Computed values

ωB97M-V//ωB97X-D3(BJ) predicts that the gas-phase dissociation Rh(hfac)(CO)2 → Rh(hfac)(CO) + CO (hfac: hexafluoroacetylacetonato) (remark: not checked against measurements) has a D_0 of 2.04 eV. r2SCAN-D4//ωB97X-D3(BJ) predicts that the gas-phase dissociation IrCp(C2H4) → Ir(C2H4) + Cp (remark: not checked against measurements) has a D_0 of 3.82 eV. PBE0-D3(BJ)//ωB97X-D3(BJ) predicts that the gas-phase dissociation Ir(hfac)(C2H4) → Ir(C2H4) + hfac (hfac: hexafluoroacetylacetonato) (remark: not checked against measurements) has a D_0 of 3.98 eV. r2SCAN-D4//ωB97X-D3(BJ) predicts that the reaction H2NO(g) → HNO(g) + H(g) (remark: not checked against measurements) has a D_0 of 2.96 eV. ωB97M-V//ωB97X-D3(BJ) predicts that the reaction Sc(SH)2(g) → Sc(SH)(g) + SH(g) (remark: not checked against measurements; a ground state's spin is unsure; spin-contaminated) has a D_0 of 3.74 eV. ωB97M-V//ωB97X-D3(BJ) gives the reaction AlCl(OSiH3)(g) → AlCl(g) + SiH3O(g) (remark: not checked against measurements) a D_0 of 3.47 eV. B2GP-PLYP-D3(BJ)//ωB97X-D3(BJ) gives the gas-phase dissociation In(OEt) → In + OEt (remark: not checked against measurements; a structure keeps a stray imaginary mode) a D_0 of 3.48 eV. B2GP-PLYP-D3(BJ)//ωB97X-D3(BJ) gives the gas-phase dissociation SiEt(OMe)3 → Si(OMe)3 + C2H5 (remark: not checked against measurements) a D_0 of 3.88 eV. CCSD(T)//ωB97X-D3(BJ) predicts that the gas-phase dissociation SiMe2(NHMe) → SiMe2 + NHMe (remark: not checked against measurements) has a D_0 of 3.15 eV. ωB97M-V//ωB97X-D3(BJ) predicts that the reaction TaCl4(OAc)(g) → TaCl4(g) + OAc(g) (remark: not checked against measurements) has a D_0 of 4.32 eV. PBE0-D3(BJ)//ωB97X-D3(BJ) gives the gas-phase dissociation WOCl3 → WOCl2 + Cl (remark: not checked against measurements; a ground state's spin is unsure) a D_0 of 3.78 eV. r2SCAN-D4//ωB97X-D3(BJ) predicts that the gas-phase dissociation nPrNH2 → CH3CH2CH2NH + H (parent molecule: propylamine) (remark: not checked against measurements) has a D_0 of 3.97 eV. ωB97M-V//ωB97X-D3(BJ) predicts that the gas-phase dissociation WO2(NEtMe)2 → WO2(NEtMe) + NEtMe (remark: not checked against measurements) has a D_0 of 3.79 eV. ωB97M-V//ωB97X-D3(BJ) gives the reaction RuCl2(CO)2(g) → RuCl(CO)2(g) + Cl(g) (remark: not checked against measurements) a D_0 of 2.81 eV. B2GP-PLYP-D3(BJ)//ωB97X-D3(BJ) predicts that the gas-phase dissociation SnMe3I → SnMe3 + I (remark: not checked against measurements) has a D_0 of 3.11 eV. B2GP-PLYP-D3(BJ)//ωB97X-D3(BJ) gives the reaction TaOI2(g) → TaI2(g) + O(g) (remark: not checked against measurements; a ground state's spin is unsure) a D_0 of 8.34 eV. B2GP-PLYP-D3(BJ)//ωB97X-D3(BJ) predicts that the gas-phase dissociation SiMe(NMe2)2 → Si(NMe2)2 + CH3 (remark: not checked against measurements) has a D_0 of 1.71 eV. r2SCAN-D4//ωB97X-D3(BJ) gives the reaction WH2F4(g) → WH2F3(g) + F(g) (remark: not checked against measurements) a D_0 of 5.12 eV. ωB97M-V//ωB97X-D3(BJ) gives the gas-phase dissociation ZrF4 → ZrF3 + F (remark: not checked against measurements) a D_0 of 6.71 eV. r2SCAN-D4//ωB97X-D3(BJ) predicts that the dissociation of gaseous Rh(NH3) into Rh and NH3 (remark: not checked against measurements; a ground state's spin is unsure; an atom's spin-orbit lowering may be too small) has a D_0 of 0.78 eV. CCSD(T)//ωB97X-D3(BJ) predicts that the gas-phase dissociation Se(OEt)2 → Se(OEt) + OEt (remark: not checked against measurements; a structure keeps a stray imaginary mode) has a D_0 of 2.51 eV. PBE0-D3(BJ)//ωB97X-D3(BJ) predicts that the gas-phase dissociation RuCp(SiH3)(CO) → Ru(SiH3)(CO) + Cp (remark: not checked against measurements) has a D_0 of 4.16 eV. PBE0-D3(BJ)//ωB97X-D3(BJ) gives the reaction VF3(g) → VF2(g) + F(g) (remark: not checked against measurements) a D_0 of 5.05 eV. CCSD(T)//ωB97X-D3(BJ) gives the reaction BrF4(g) → BrF3(g) + F(g) (remark: not checked against measurements) a D_0 of 0.99 eV. PBE0-D3(BJ)//ωB97X-D3(BJ) gives the reaction IF2(g) → IF(g) + F(g) (remark: not checked against measurements) a D_0 of 2.14 eV. r2SCAN-D4//ωB97X-D3(BJ) gives the gas-phase dissociation SbH2Et → SbHEt + H (remark: not checked against measurements) a D_0 of 2.74 eV. CCSD(T)//ωB97X-D3(BJ) predicts that the reaction SO2Cl(g) → SOCl(g) + O(g) (remark: not checked against measurements) has a D_0 of 3.59 eV. B2GP-PLYP-D3(BJ)//ωB97X-D3(BJ) predicts that the reaction CHF2Cl(g) → CHFCl(g) + F(g) (remark: not checked against measurements) has a D_0 of 4.94 eV. B2GP-PLYP-D3(BJ)//ωB97X-D3(BJ) gives the reaction AlCl2(AsH3)(g) → AlCl2(g) + AsH3(g) (remark: not checked against measurements) a D_0 of 0.44 eV. ωB97M-V//ωB97X-D3(BJ) gives the reaction BH2(AsH3)(g) → BH(AsH3)(g) + H(g) (remark: not checked against measurements; a ground state's spin is unsure; a species has a lower, rearranged form; the neutral has a lower form) a D_0 of 4.33 eV. r2SCAN-D4//ωB97X-D3(BJ) predicts that the reaction WCl(OH)(g) → WCl(g) + OH(g) (remark: not checked against measurements; a ground state's spin is unsure) has a D_0 of 4.64 eV. B2GP-PLYP-D3(BJ)//ωB97X-D3(BJ) gives the gas-phase dissociation GeH3Me → GeH3 + CH3 (remark: not checked against measurements) a D_0 of 3.28 eV.